Relaxed structures from a DFT study of the reaction SiH3(NiPr2) → SiH3* + NiPr2* (dissociative adsorption) on Mo(110), with half a layer of O in threefold hollows (2×1)

They can include metastable forms and reference structures, such as a clean host or a free molecule. Learned potentials proposed many of the starting structures, and made any amorphous part.

A slab (C6H17Mo64NO8Si), relaxed in r2SCAN+rVV10 with the first 32 atoms held:
97
Lattice="10.8912 0 0 -3.6304 10.2683 0 0 0 25" pbc="T T F"
Mo 0.908 1.284 6
Mo 3.63 1.284 6
Mo 6.353 1.284 6
Mo 9.076 1.284 6
Mo 0 3.851 6
Mo 2.723 3.851 6
Mo 5.446 3.851 6
Mo 8.168 3.851 6
Mo -0.908 6.418 6
Mo 1.815 6.418 6
Mo 4.538 6.418 6
Mo 7.261 6.418 6
Mo -1.815 8.985 6
Mo 0.908 8.985 6
Mo 3.63 8.985 6
Mo 6.353 8.985 6
Mo 0 0 8.223
Mo 2.723 0 8.223
Mo 5.446 0 8.223
Mo 8.168 0 8.223
Mo -0.908 2.567 8.223
Mo 1.815 2.567 8.223
Mo 4.538 2.567 8.223
Mo 7.261 2.567 8.223
Mo -1.815 5.134 8.223
Mo 0.908 5.134 8.223
Mo 3.63 5.134 8.223
Mo 6.353 5.134 8.223
Mo -2.723 7.701 8.223
Mo 0 7.701 8.223
Mo 2.723 7.701 8.223
Mo 5.446 7.701 8.223
Mo 3.613 1.309 10.416
Mo 9.054 1.296 10.434
Mo 2.698 3.853 10.41
Mo 1.798 6.431 10.411
Mo 0.892 9.013 10.413
Mo 6.348 8.992 10.447
Mo 0.89 1.291 10.488
Mo 6.353 1.295 10.485
Mo -0.027 3.865 10.501
Mo 5.446 3.857 10.476
Mo 8.163 3.867 10.456
Mo -0.915 6.449 10.479
Mo 4.528 6.421 10.467
Mo 7.264 6.423 10.451
Mo -1.811 9.009 10.474
Mo 3.624 8.99 10.478
Mo 5.339 0.069 12.621
Mo 10.774 0.09 12.631
Mo 4.406 2.628 12.611
Mo 3.485 5.198 12.595
Mo 2.61 7.793 12.611
Mo 1.827 2.523 12.693
Mo 7.268 2.531 12.701
Mo 9.881 2.633 12.662
Mo 0.93 5.091 12.672
Mo 6.301 5.08 12.672
Mo 0.006 7.672 12.653
Mo 5.432 7.67 12.682
Mo -0.902 10.219 12.672
Mo 4.551 10.239 12.701
Mo 8.935 5.19 12.793
Mo 8.018 7.699 12.762
O 1.299 0.896 13.809
O 6.732 0.903 13.814
O 5.799 3.448 13.794
O 0.409 3.462 13.825
O 4.876 6.023 13.775
O -0.296 6.095 13.848
O 4.021 8.609 13.816
O -1.315 8.65 13.833
H 7.156 7.69 14.392
H 8.7 4.797 14.592
Si 8.093 6.297 15.021
H -1.66 6.932 15.721
H 5.519 7.23 15.659
H 7.705 3.055 15.787
H 4.307 5.068 16.023
N 6.892 5.752 16.123
H 6.012 3.166 16.263
C 5.752 6.601 16.52
C 7.033 3.296 16.616
C 4.497 5.786 16.82
H -1.443 4.657 16.868
H 3.637 6.455 16.894
C 7.275 4.713 17.122
H 7.229 2.578 17.416
H 6.957 8.17 17.417
C 8.704 4.864 17.643
C 6.108 7.534 17.678
H 4.573 5.246 17.767
H 5.26 8.178 17.92
H 6.612 4.873 17.975
H -2.004 5.867 18.032
H 8.871 4.144 18.448
H 6.368 6.973 18.579

A slab (C6H17Mo64NO8Si), relaxed in r2SCAN+rVV10 with the first 32 atoms held:
97
Lattice="10.8912 0 0 -3.6304 10.2683 0 0 0 25" pbc="T T F"
Mo 0.908 1.284 6
Mo 3.63 1.284 6
Mo 6.353 1.284 6
Mo 9.076 1.284 6
Mo 0 3.851 6
Mo 2.723 3.851 6
Mo 5.446 3.851 6
Mo 8.168 3.851 6
Mo -0.908 6.418 6
Mo 1.815 6.418 6
Mo 4.538 6.418 6
Mo 7.261 6.418 6
Mo -1.815 8.985 6
Mo 0.908 8.985 6
Mo 3.63 8.985 6
Mo 6.353 8.985 6
Mo 0 0 8.223
Mo 2.723 0 8.223
Mo 5.446 0 8.223
Mo 8.168 0 8.223
Mo -0.908 2.567 8.223
Mo 1.815 2.567 8.223
Mo 4.538 2.567 8.223
Mo 7.261 2.567 8.223
Mo -1.815 5.134 8.223
Mo 0.908 5.134 8.223
Mo 3.63 5.134 8.223
Mo 6.353 5.134 8.223
Mo -2.723 7.701 8.223
Mo 0 7.701 8.223
Mo 2.723 7.701 8.223
Mo 5.446 7.701 8.223
Mo 3.612 1.307 10.419
Mo 9.058 1.295 10.432
Mo 2.699 3.858 10.411
Mo 1.799 6.43 10.412
Mo 0.891 9.013 10.414
Mo 6.34 8.997 10.44
Mo 0.894 1.29 10.488
Mo 6.352 1.294 10.481
Mo -0.021 3.863 10.501
Mo 5.441 3.86 10.473
Mo 8.165 3.867 10.454
Mo -0.913 6.436 10.485
Mo 4.525 6.421 10.464
Mo 7.265 6.431 10.453
Mo -1.812 9.001 10.482
Mo 3.621 8.993 10.475
Mo 5.332 0.074 12.624
Mo 10.763 0.084 12.645
Mo 4.41 2.641 12.609
Mo 3.499 5.221 12.604
Mo 2.617 7.797 12.608
Mo 1.826 2.523 12.693
Mo 7.263 2.535 12.685
Mo 9.884 2.636 12.657
Mo 0.932 5.098 12.676
Mo 6.303 5.095 12.668
Mo 0.014 7.674 12.656
Mo 5.427 7.668 12.692
Mo 8.048 7.744 12.716
Mo -0.902 10.231 12.671
Mo 4.538 10.25 12.694
Mo 8.915 5.181 12.809
O 1.314 0.905 13.817
O 6.73 0.914 13.812
O 5.808 3.448 13.794
O 0.411 3.464 13.823
O 4.901 6.015 13.818
O -1.317 8.64 13.826
O 4.008 8.622 13.816
H 6.842 8.601 13.838
O -0.303 6.098 13.854
H 8.797 4.662 14.659
Si 8.182 6.12 15.057
H 6.839 3.808 15.62
H -1.744 7.031 15.715
H 4.971 7.429 15.845
H 4.545 4.658 16.041
N 7.042 5.735 16.267
C 6.629 4.348 16.543
H 4.908 3.099 16.794
C 5.141 4.166 16.81
H 7.298 7.706 16.769
C 5.216 7.362 16.903
C 6.654 6.884 17.114
H 5.102 8.355 17.345
H 8.546 3.831 17.429
H 4.492 6.701 17.379
H 7.291 2.598 17.603
C 7.483 3.673 17.623
H 4.85 4.553 17.788
H 7.258 4.034 18.625
C 6.958 6.687 18.596
H 7.99 6.371 18.753
H 6.292 5.951 19.047
H 6.803 7.633 19.119

A slab (C6H17Mo64NO8Si), relaxed in r2SCAN+rVV10 with the first 32 atoms held:
97
Lattice="10.8912 0 0 -3.6304 10.2683 0 0 0 25" pbc="T T F"
Mo 0.908 1.284 6
Mo 3.63 1.284 6
Mo 6.353 1.284 6
Mo 9.076 1.284 6
Mo 0 3.851 6
Mo 2.723 3.851 6
Mo 5.446 3.851 6
Mo 8.168 3.851 6
Mo -0.908 6.418 6
Mo 1.815 6.418 6
Mo 4.538 6.418 6
Mo 7.261 6.418 6
Mo -1.815 8.985 6
Mo 0.908 8.985 6
Mo 3.63 8.985 6
Mo 6.353 8.985 6
Mo 0 0 8.223
Mo 2.723 0 8.223
Mo 5.446 0 8.223
Mo 8.168 0 8.223
Mo -0.908 2.567 8.223
Mo 1.815 2.567 8.223
Mo 4.538 2.567 8.223
Mo 7.261 2.567 8.223
Mo -1.815 5.134 8.223
Mo 0.908 5.134 8.223
Mo 3.63 5.134 8.223
Mo 6.353 5.134 8.223
Mo -2.723 7.701 8.223
Mo 0 7.701 8.223
Mo 2.723 7.701 8.223
Mo 5.446 7.701 8.223
Mo 3.616 1.313 10.42
Mo 9.056 1.298 10.428
Mo 2.699 3.854 10.403
Mo 1.798 6.429 10.411
Mo 0.891 9.012 10.413
Mo 6.346 8.995 10.446
Mo 0.895 1.294 10.483
Mo 6.351 1.294 10.481
Mo -0.026 3.864 10.501
Mo 5.444 3.86 10.481
Mo 8.158 3.866 10.457
Mo -0.919 6.443 10.486
Mo 4.534 6.424 10.469
Mo 7.262 6.427 10.46
Mo -1.804 9.01 10.469
Mo 3.621 8.993 10.475
Mo 5.336 0.068 12.624
Mo 10.762 0.092 12.642
Mo 4.408 2.641 12.615
Mo 3.486 5.189 12.593
Mo 2.604 7.798 12.606
Mo 1.824 2.514 12.691
Mo 7.262 2.54 12.692
Mo 9.882 2.63 12.659
Mo 0.937 5.084 12.674
Mo 6.303 5.105 12.698
Mo 0.013 7.664 12.661
Mo 5.415 7.665 12.692
Mo 8.041 7.736 12.745
Mo -0.904 10.218 12.668
Mo 4.536 10.251 12.692
Mo 8.947 5.173 12.767
O 1.323 0.899 13.818
O 6.728 0.915 13.812
O 0.401 3.456 13.824
O 5.822 3.455 13.805
O 4.822 6.028 13.79
O -0.318 6.069 13.843
O -1.284 8.643 13.845
O 4.001 8.629 13.815
H 6.877 8.685 13.817
H 8.596 4.822 14.619
Si 8.088 6.314 14.968
H 5.697 7.676 15.407
H -1.697 6.834 15.814
H 4.738 4.093 15.859
N 6.683 5.942 15.911
H 7.322 4.008 16.068
H 3.939 6.2 16.315
C 5.904 7.127 16.335
C 6.68 4.666 16.664
H 7.63 8.416 16.734
C 5.328 3.949 16.761
H 5.511 2.878 16.871
C 4.542 6.847 16.948
H 4.02 7.8 17.051
C 6.709 8.086 17.222
H 6.112 8.976 17.432
H 4.749 4.277 17.623
H 4.621 6.405 17.942
C 7.322 4.793 18.047
H 8.311 5.25 17.986
H 6.979 7.621 18.171
H 7.426 3.804 18.499
H 6.703 5.397 18.712

A slab (C6H17Mo64NO8Si), relaxed in r2SCAN+rVV10 with the first 32 atoms held:
97
Lattice="10.8912 0 0 -3.6304 10.2683 0 0 0 25" pbc="T T F"
Mo 0.908 1.284 6
Mo 3.63 1.284 6
Mo 6.353 1.284 6
Mo 9.076 1.284 6
Mo 0 3.851 6
Mo 2.723 3.851 6
Mo 5.446 3.851 6
Mo 8.168 3.851 6
Mo -0.908 6.418 6
Mo 1.815 6.418 6
Mo 4.538 6.418 6
Mo 7.261 6.418 6
Mo -1.815 8.985 6
Mo 0.908 8.985 6
Mo 3.63 8.985 6
Mo 6.353 8.985 6
Mo 0 0 8.223
Mo 2.723 0 8.223
Mo 5.446 0 8.223
Mo 8.168 0 8.223
Mo -0.908 2.567 8.223
Mo 1.815 2.567 8.223
Mo 4.538 2.567 8.223
Mo 7.261 2.567 8.223
Mo -1.815 5.134 8.223
Mo 0.908 5.134 8.223
Mo 3.63 5.134 8.223
Mo 6.353 5.134 8.223
Mo -2.723 7.701 8.223
Mo 0 7.701 8.223
Mo 2.723 7.701 8.223
Mo 5.446 7.701 8.223
Mo 9.052 1.284 10.394
Mo 8.156 3.861 10.408
Mo 1.81 6.428 10.445
Mo 7.247 6.448 10.41
Mo 0.888 9.005 10.433
Mo 6.332 9.005 10.414
Mo 0.894 1.282 10.463
Mo 3.6 1.302 10.466
Mo 6.33 1.298 10.501
Mo 0.007 3.851 10.477
Mo 2.722 3.851 10.477
Mo 5.441 3.885 10.478
Mo -0.915 6.429 10.473
Mo 4.549 6.441 10.465
Mo -1.817 8.996 10.483
Mo 3.618 8.996 10.484
Mo 10.767 0.083 12.595
Mo 9.852 2.622 12.592
Mo 8.963 5.242 12.6
Mo 2.599 7.797 12.643
Mo 8.064 7.773 12.626
Mo 5.358 0.073 12.671
Mo 7.314 2.516 12.676
Mo 4.482 2.588 12.722
Mo 0.868 5.113 12.697
Mo 6.376 5.101 12.656
Mo 3.507 5.199 12.745
Mo 5.452 7.648 12.665
Mo 0 7.694 12.69
Mo 4.553 10.21 12.686
Mo -0.918 10.255 12.702
Mo 1.789 2.567 12.804
O 1.246 0.83 13.834
O 6.785 0.888 13.834
O 0.219 3.502 13.813
O 6.072 3.514 13.847
O -0.528 6.08 13.815
H 2.34 6.136 13.823
O -1.432 8.618 13.81
O 4.054 8.596 13.822
O 5.089 6.07 13.859
H 4.197 2.232 14.51
H 2.071 2.8 14.683
Si 3.376 3.651 14.724
H 3.576 6.043 15.827
H 5.545 1.934 16.246
N 3.717 4.046 16.333
H 3.015 1.336 16.426
H 5.873 5.679 16.585
C 3.73 5.466 16.743
C 5.44 2.469 17.193
H 6.18 3.268 17.203
H 1.621 5.528 17.23
C 5.082 5.887 17.306
C 2.987 1.909 17.358
C 4.026 3.025 17.355
H 1.979 2.311 17.477
H 5.076 6.96 17.51
C 2.577 5.783 17.691
H 2.572 6.848 17.93
H 5.667 1.771 18.002
H 3.185 1.209 18.172
H 5.312 5.372 18.242
H 3.966 3.537 18.32
H 2.662 5.234 18.632

A slab (C6H17Mo64NO8Si), relaxed in r2SCAN+rVV10 with the first 32 atoms held:
97
Lattice="10.8912 0 0 -3.6304 10.2683 0 0 0 25" pbc="T T F"
Mo 0.908 1.284 6
Mo 3.63 1.284 6
Mo 6.353 1.284 6
Mo 9.076 1.284 6
Mo 0 3.851 6
Mo 2.723 3.851 6
Mo 5.446 3.851 6
Mo 8.168 3.851 6
Mo -0.908 6.418 6
Mo 1.815 6.418 6
Mo 4.538 6.418 6
Mo 7.261 6.418 6
Mo -1.815 8.985 6
Mo 0.908 8.985 6
Mo 3.63 8.985 6
Mo 6.353 8.985 6
Mo 0 0 8.223
Mo 2.723 0 8.223
Mo 5.446 0 8.223
Mo 8.168 0 8.223
Mo -0.908 2.567 8.223
Mo 1.815 2.567 8.223
Mo 4.538 2.567 8.223
Mo 7.261 2.567 8.223
Mo -1.815 5.134 8.223
Mo 0.908 5.134 8.223
Mo 3.63 5.134 8.223
Mo 6.353 5.134 8.223
Mo -2.723 7.701 8.223
Mo 0 7.701 8.223
Mo 2.723 7.701 8.223
Mo 5.446 7.701 8.223
Mo 3.611 1.285 10.417
Mo 9.053 1.307 10.423
Mo 2.719 3.862 10.445
Mo 8.13 3.86 10.416
Mo 1.788 6.444 10.441
Mo 7.241 6.43 10.412
Mo 6.343 9.008 10.427
Mo 0.907 1.296 10.479
Mo 6.345 1.294 10.472
Mo 5.446 3.843 10.468
Mo -0.001 3.854 10.468
Mo -0.917 6.415 10.46
Mo 4.533 6.44 10.496
Mo -1.807 8.977 10.483
Mo 0.921 8.967 10.482
Mo 3.635 8.993 10.495
Mo 3.493 5.185 12.523
Mo 5.335 0.112 12.613
Mo 10.796 0.119 12.615
Mo 4.452 2.606 12.647
Mo 9.868 2.635 12.618
Mo 8.929 5.226 12.58
Mo 5.47 7.678 12.649
Mo 8.106 7.805 12.598
Mo 1.841 2.507 12.694
Mo 7.27 2.574 12.688
Mo 0.895 5.075 12.677
Mo 6.4 5.163 12.728
Mo -0.884 10.241 12.676
Mo 4.569 10.243 12.679
Mo 0.101 7.673 12.817
Mo 2.679 7.66 12.833
O 1.325 0.897 13.825
O 6.816 0.959 13.798
O 0.382 3.44 13.8
O 5.754 3.547 13.824
O -0.587 5.949 13.789
O -1.415 8.631 13.801
O 4.167 8.655 13.855
O 5.79 6.362 14.336
H 1.295 9.832 14.647
N 1.433 7.768 14.652
H 1.446 5.704 14.781
H 3.731 6.485 15.356
H 7.924 7.252 15.437
C 1.348 9.041 15.432
C 1.561 6.538 15.493
Si 6.579 6.687 15.748
H -0.818 8.875 15.806
H 3.502 9.162 15.817
C 2.947 6.301 16.091
H -0.51 6.575 16.167
H 3.568 0.102 16.343
C 0.076 9.289 16.259
C 2.557 9.392 16.298
H 3.015 5.255 16.406
H 6.157 0.196 16.501
H 6.735 5.433 16.524
C 0.477 6.318 16.543
H 5.803 7.684 16.524
H 0.474 5.258 16.807
H 3.145 6.925 16.961
H 0.183 8.899 17.27
H 2.498 8.877 17.259
H 0.68 6.884 17.454

A slab (C6H17Mo64NO8Si), relaxed in r2SCAN+rVV10 with the first 32 atoms held:
97
Lattice="10.8912 0 0 -3.6304 10.2683 0 0 0 25" pbc="T T F"
Mo 0.908 1.284 6
Mo 3.63 1.284 6
Mo 6.353 1.284 6
Mo 9.076 1.284 6
Mo 0 3.851 6
Mo 2.723 3.851 6
Mo 5.446 3.851 6
Mo 8.168 3.851 6
Mo -0.908 6.418 6
Mo 1.815 6.418 6
Mo 4.538 6.418 6
Mo 7.261 6.418 6
Mo -1.815 8.985 6
Mo 0.908 8.985 6
Mo 3.63 8.985 6
Mo 6.353 8.985 6
Mo 0 0 8.223
Mo 2.723 0 8.223
Mo 5.446 0 8.223
Mo 8.168 0 8.223
Mo -0.908 2.567 8.223
Mo 1.815 2.567 8.223
Mo 4.538 2.567 8.223
Mo 7.261 2.567 8.223
Mo -1.815 5.134 8.223
Mo 0.908 5.134 8.223
Mo 3.63 5.134 8.223
Mo 6.353 5.134 8.223
Mo -2.723 7.701 8.223
Mo 0 7.701 8.223
Mo 2.723 7.701 8.223
Mo 5.446 7.701 8.223
Mo 3.608 1.298 10.417
Mo 9.046 1.291 10.415
Mo 8.136 3.864 10.414
Mo 1.813 6.404 10.445
Mo 7.245 6.444 10.428
Mo 0.908 8.992 10.429
Mo 6.345 9.002 10.437
Mo 0.907 1.288 10.475
Mo 6.342 1.293 10.477
Mo -0.019 3.847 10.466
Mo 2.701 3.879 10.474
Mo 5.426 3.871 10.484
Mo -0.898 6.414 10.468
Mo 4.545 6.422 10.499
Mo -1.812 8.99 10.482
Mo 3.623 8.989 10.475
Mo 5.343 0.096 12.612
Mo 10.799 0.095 12.623
Mo 4.439 2.616 12.618
Mo 9.859 2.649 12.589
Mo 8.945 5.217 12.59
Mo 0.029 7.667 12.647
Mo 2.68 7.731 12.639
Mo 1.809 2.498 12.693
Mo 7.259 2.554 12.684
Mo 6.394 5.139 12.691
Mo 5.453 7.675 12.65
Mo 8.072 7.793 12.663
Mo -0.867 10.239 12.675
Mo 4.571 10.258 12.681
Mo 0.977 5.086 12.81
Mo 3.472 5.196 12.769
O 1.318 0.876 13.825
O 6.766 0.924 13.8
O 0.326 3.38 13.812
O 5.801 3.516 13.804
O -0.545 6.027 13.775
O -1.307 8.64 13.804
O 4.095 8.654 13.802
O 5.688 6.296 14.32
H 1.818 7.302 14.596
N 2.292 5.282 14.656
H 2.603 3.249 14.799
H 7.927 7.428 14.825
C 2.027 6.547 15.405
C 2.533 4.083 15.523
Si 6.825 6.63 15.468
H 4.689 4.441 15.626
H 4.122 7.038 15.677
H -0.059 6.019 15.877
H 7.409 5.388 16.029
H 0.434 3.799 16.071
C 3.186 7.111 16.214
C 3.88 4.073 16.252
C 0.759 6.608 16.274
H 0.43 7.65 16.321
H 2.994 8.169 16.409
H 4.119 3.042 16.525
C 1.425 3.693 16.502
H 6.242 7.475 16.537
H 1.567 2.641 16.76
H 3.845 4.655 17.172
H 3.273 6.608 17.177
H 0.978 6.29 17.293
H 1.487 4.267 17.427

A slab (C6H17Mo64NO8Si), relaxed in r2SCAN+rVV10 with the first 32 atoms held:
97
Lattice="10.8912 0 0 -3.6304 10.2683 0 0 0 25" pbc="T T F"
Mo 0.908 1.284 6
Mo 3.63 1.284 6
Mo 6.353 1.284 6
Mo 9.076 1.284 6
Mo 0 3.851 6
Mo 2.723 3.851 6
Mo 5.446 3.851 6
Mo 8.168 3.851 6
Mo -0.908 6.418 6
Mo 1.815 6.418 6
Mo 4.538 6.418 6
Mo 7.261 6.418 6
Mo -1.815 8.985 6
Mo 0.908 8.985 6
Mo 3.63 8.985 6
Mo 6.353 8.985 6
Mo 0 0 8.223
Mo 2.723 0 8.223
Mo 5.446 0 8.223
Mo 8.168 0 8.223
Mo -0.908 2.567 8.223
Mo 1.815 2.567 8.223
Mo 4.538 2.567 8.223
Mo 7.261 2.567 8.223
Mo -1.815 5.134 8.223
Mo 0.908 5.134 8.223
Mo 3.63 5.134 8.223
Mo 6.353 5.134 8.223
Mo -2.723 7.701 8.223
Mo 0 7.701 8.223
Mo 2.723 7.701 8.223
Mo 5.446 7.701 8.223
Mo 3.608 1.298 10.417
Mo 9.046 1.292 10.415
Mo 8.135 3.864 10.414
Mo 1.813 6.404 10.444
Mo 7.245 6.444 10.428
Mo 0.908 8.992 10.43
Mo 6.345 9.002 10.437
Mo 0.907 1.288 10.475
Mo 6.342 1.293 10.477
Mo -0.019 3.847 10.465
Mo 2.702 3.879 10.474
Mo 5.426 3.871 10.483
Mo -0.898 6.414 10.468
Mo 4.545 6.423 10.499
Mo -1.813 8.99 10.482
Mo 3.623 8.989 10.475
Mo 5.343 0.096 12.611
Mo 10.8 0.095 12.623
Mo 4.438 2.615 12.618
Mo 9.859 2.651 12.589
Mo 8.945 5.216 12.589
Mo 0.03 7.667 12.647
Mo 2.682 7.73 12.638
Mo 1.809 2.498 12.693
Mo 7.259 2.555 12.683
Mo 6.395 5.142 12.692
Mo 5.454 7.674 12.652
Mo 8.074 7.797 12.661
Mo -0.866 10.24 12.676
Mo 4.572 10.259 12.681
Mo 0.977 5.087 12.809
Mo 3.473 5.193 12.766
O 1.318 0.876 13.826
O 6.767 0.926 13.799
O 0.326 3.381 13.811
O 5.798 3.519 13.803
O -0.545 6.028 13.774
O -1.305 8.64 13.804
O 4.095 8.655 13.802
O 5.698 6.298 14.325
H 1.825 7.306 14.591
N 2.293 5.285 14.654
H 2.599 3.251 14.802
H 7.93 7.435 14.838
C 2.031 6.552 15.401
C 2.53 4.087 15.524
Si 6.837 6.621 15.474
H 4.688 4.432 15.625
H 4.132 7.02 15.679
H -0.06 6.043 15.87
H 7.427 5.374 16.017
H 0.429 3.817 16.071
C 3.194 7.113 16.209
C 3.876 4.076 16.254
C 0.764 6.621 16.271
H 0.447 7.666 16.323
H 3.015 8.176 16.388
H 4.108 3.046 16.537
C 1.419 3.703 16.502
H 6.253 7.446 16.558
H 1.553 2.649 16.758
H 3.844 4.667 17.168
H 3.269 6.622 17.179
H 0.979 6.296 17.288
H 1.486 4.275 17.428

A slab (C6H17Mo64NO8Si), relaxed in r2SCAN+rVV10 with the first 32 atoms held:
97
Lattice="10.8912 0 0 -3.6304 10.2683 0 0 0 25" pbc="T T F"
Mo 0.908 1.284 6
Mo 3.63 1.284 6
Mo 6.353 1.284 6
Mo 9.076 1.284 6
Mo 0 3.851 6
Mo 2.723 3.851 6
Mo 5.446 3.851 6
Mo 8.168 3.851 6
Mo -0.908 6.418 6
Mo 1.815 6.418 6
Mo 4.538 6.418 6
Mo 7.261 6.418 6
Mo -1.815 8.985 6
Mo 0.908 8.985 6
Mo 3.63 8.985 6
Mo 6.353 8.985 6
Mo 0 0 8.223
Mo 2.723 0 8.223
Mo 5.446 0 8.223
Mo 8.168 0 8.223
Mo -0.908 2.567 8.223
Mo 1.815 2.567 8.223
Mo 4.538 2.567 8.223
Mo 7.261 2.567 8.223
Mo -1.815 5.134 8.223
Mo 0.908 5.134 8.223
Mo 3.63 5.134 8.223
Mo 6.353 5.134 8.223
Mo -2.723 7.701 8.223
Mo 0 7.701 8.223
Mo 2.723 7.701 8.223
Mo 5.446 7.701 8.223
Mo 3.609 1.3 10.432
Mo 9.048 1.297 10.399
Mo 8.152 3.863 10.42
Mo 7.246 6.433 10.42
Mo 0.893 9.001 10.421
Mo 6.341 9.006 10.418
Mo 0.911 1.293 10.475
Mo 6.345 1.29 10.477
Mo -0.02 3.846 10.466
Mo 2.697 3.884 10.468
Mo 5.423 3.877 10.495
Mo -0.899 6.413 10.476
Mo 1.816 6.399 10.473
Mo 4.545 6.427 10.502
Mo -1.817 8.994 10.479
Mo 3.622 8.994 10.461
Mo 5.339 0.083 12.632
Mo 10.75 0.105 12.568
Mo 9.889 2.65 12.603
Mo 4.422 2.655 12.628
Mo 8.97 5.222 12.601
Mo 2.622 7.796 12.6
Mo 8.068 7.777 12.611
Mo 1.79 2.523 12.672
Mo 7.272 2.536 12.67
Mo 6.378 5.109 12.684
Mo 0.005 7.674 12.664
Mo 5.48 7.655 12.674
Mo -0.879 10.236 12.693
Mo 4.578 10.248 12.671
Mo 0.992 5.101 12.847
Mo 3.53 5.18 12.868
O 6.758 0.898 13.802
O 5.868 3.47 13.808
O -0.538 6.06 13.794
O -1.395 8.606 13.803
O 4.094 8.638 13.781
O 0.359 3.392 13.852
O 5.067 6.092 13.889
O 1.341 0.808 14.052
H 2.075 7.426 14.561
N 2.302 5.365 14.691
H 2.424 3.326 14.976
C 2.164 6.678 15.389
C 2.504 4.21 15.626
H 4.694 4.408 15.606
Si 1.097 0.555 15.689
H 0.024 6.361 15.84
H 4.307 6.916 15.765
H -2.904 9.413 15.926
H -0.003 1.443 16.118
H 0.606 8.003 16.065
C 0.868 6.947 16.184
C 3.352 7.129 16.234
H 0.426 4.097 16.28
C 3.891 4.108 16.274
H 2.363 0.892 16.386
H 3.271 8.208 16.379
H 4.063 3.064 16.549
C 1.43 4.061 16.698
H 1.57 3.095 17.186
H 3.959 4.702 17.184
H 3.314 6.661 17.218
H 1.021 6.773 17.248
H 1.532 4.82 17.472
